First-principles data

According to r²SCAN shifted to the HSE06 gap + SOC, Bi2S2ICl [Pmm2] has a direct absorption at 589 nm of 29 per μm.
According to r²SCAN+U+rVV10 shifted to the HSE06 gap, Li2Mn2Br7 [C2/m] has a direct absorption at 589 nm of 12 per μm.
At the r²SCAN+rVV10 shifted to the HSE06 gap level, K3HfS3 [C2/m] shows a direct absorption at 589 nm of 4.3 per μm.
According to r²SCAN shifted to the HSE06 gap + SOC, Cs2PdAt2Cl4 [I4/mmm] has a direct absorption at 589 nm of 29 per μm.
According to r²SCAN+U shifted to the HSE06 gap, CaV4O6 [P21/m] has a direct absorption at 589 nm of 5.5 per μm.
At the r²SCAN+rVV10 shifted to the HSE06 gap level, mixed-valence perovskite CsAuBr3 shows a direct absorption at 589 nm of 37 per μm.
At the r²SCAN shifted to the HSE06 gap level, AcMgOsO6 [P312] shows a direct absorption at 589 nm of 5.4 per μm.
At the r²SCAN+rVV10 shifted to the HSE06 gap level, BaIrCl6 [C2/c] shows a direct absorption at 589 nm of 11 per μm.
At the r²SCAN+rVV10 shifted to the HSE06 gap level, In2(BF4)F [Cm] shows a direct absorption at 589 nm of 24 per μm.
According to r²SCAN shifted to the HSE06 gap, LaCoN3 [C2/m] has a direct absorption at 589 nm of 20 per μm.
According to r²SCAN shifted to the HSE06 gap, Na2UN3 [C2/m] has a direct absorption at 589 nm of 19 per μm.
According to r²SCAN+U shifted to the HSE06 gap, SrLaTi2O6 [Pc] has a direct absorption at 589 nm of 6.8 per μm.
According to r²SCAN+rVV10 shifted to the HSE06 gap, K2TiTeS2 [Cmcm] has a direct absorption at 589 nm of 20 per μm.
According to r²SCAN shifted to the HSE06 gap, K2PtC2 [P-3m1] has a direct absorption at 589 nm of 23 per μm.
According to r²SCAN+rVV10 shifted to the HSE06 gap, Cs(O2)4 [Immm] has a direct absorption at 589 nm of 32 per μm.
At the r²SCAN+rVV10 shifted to the HSE06 gap level, NSe2 [P1] shows a direct absorption at 589 nm of 7.7 per μm.
At the r²SCAN+U shifted to the HSE06 gap level, KMn(PO4)2 [P-1] shows a direct absorption at 589 nm of 14 per μm.
According to r²SCAN shifted to the HSE06 gap, La4O4Te3 [Amm2] has a direct absorption at 589 nm of 36 per μm.
According to r²SCAN+rVV10 shifted to the HSE06 gap, ordered RbSe0.5S1.5 [C2/c] has a direct absorption at 589 nm of 29 per μm.
According to r²SCAN+U shifted to the HSE06 gap, LaCeTi2O6 [Pmn21] has a direct absorption at 589 nm of 0.35 per μm.
According to r²SCAN+U shifted to the HSE06 gap, Mn2Ge2O7 [C2/m] has a direct absorption at 589 nm of 12 per μm.
According to r²SCAN shifted to the HSE06 gap, PuP2IO8 [C2/m] has a direct absorption at 589 nm of 4.1 per μm.
According to r²SCAN+U shifted to the HSE06 gap, MgV3O8 [Cm] has a direct absorption at 589 nm of 18 per μm.
At the r²SCAN shifted to the HSE06 gap level, RbKPtC2 [P3m1] shows a direct absorption at 589 nm of 24 per μm.
According to r²SCAN shifted to the HSE06 gap, KFe2S2 [I4/mmm] has a direct absorption at 589 nm of 17 per μm.
According to r²SCAN shifted to the HSE06 gap, Sr2Sb2O2Se3 [C2/m] has a direct absorption at 589 nm of 21 per μm.
At the r²SCAN shifted to the HSE06 gap level, Ca3SnF2 [Cmcm] shows a direct absorption at 589 nm of 62 per μm.
According to r²SCAN+rVV10 shifted to the HSE06 gap, RbK2NpS4 [P2/m] has a direct absorption at 589 nm of 6.9 per μm.
According to r²SCAN+U shifted to the HSE06 gap, Cu2NiTaO6 [P1] has a direct absorption at 589 nm of 38 per μm.
At the r²SCAN shifted to the HSE06 gap level, BaRuOF4 [Pbcm] shows a direct absorption at 589 nm of 21 per μm.
According to r²SCAN+rVV10 shifted to the HSE06 gap, FrAu2As [Cmcm] has a direct absorption at 589 nm of 12 per μm.
According to r²SCAN+rVV10 shifted to the HSE06 gap, AuI3 [P-1] has a direct absorption at 589 nm of 35 per μm.